Formula  Case  Theory  Remark  avg. in-plane σ2D (tension > 0) [N/m]
SnSe  sheet, +3% biaxial strain in its plane  DFT (r2SCAN)  doubtful: it relaxed to a cell whose proportions differ from the given one's by over 8%  1.094